DFT-r2SCAN predicts that SnPt4Ge (C2/c) has a width of hyperbolic range of 0.00 eV and a mean interband ε2 from 800 to 2500 nm of 36. DFT-r2SCAN predicts that PtIrNb14 (Cmmm) has a width of hyperbolic range of 0.00 eV and a mean interband ε2 from 800 to 2500 nm of 65. DFT-r2SCAN gives Ga6Ir4Ba (P-6m2) a width of hyperbolic range of 0.00 eV and a mean interband ε2 from 800 to 2500 nm of 53. DFT-r2SCAN gives AgNi2Y2 (Cmmm) a width of hyperbolic range of 0.00 eV and a mean interband ε2 from 800 to 2500 nm of 32. DFT-r2SCAN predicts that AuSi (C2/m) has a width of hyperbolic range of 0.02 eV and a mean interband ε2 from 800 to 2500 nm of 11. DFT-r2SCAN predicts that PdMgY2 (P4/mmm) has a width of hyperbolic range of 0.00 eV and a mean interband ε2 from 800 to 2500 nm of 35. DFT-r2SCAN predicts that Au3Ge (Pmm2) has a width of hyperbolic range of 0.00 eV and a mean interband ε2 from 800 to 2500 nm of 48. DFT-r2SCAN gives Ru3LuB2 (P6/mmm) a width of hyperbolic range of 0.16 eV and a mean interband ε2 from 800 to 2500 nm of 42. DFT-r2SCAN predicts that Sr2Zn3In5 (P-4m2) has a width of hyperbolic range of 0.00 eV and a mean interband ε2 from 800 to 2500 nm of 25. DFT-r2SCAN gives SrPt2ZnIn (I-4m2) a width of hyperbolic range of 0.00 eV and a mean interband ε2 from 800 to 2500 nm of 25. DFT-r2SCAN gives Al9Ca2Ba (R-3m) a width of hyperbolic range of 0.00 eV and a mean interband ε2 from 800 to 2500 nm of 61. r2SCAN+rVV10 predicts that BiRh2Te2 (P63/mmc) has a width of hyperbolic range of 0.00 eV and a mean interband ε2 from 800 to 2500 nm of 41.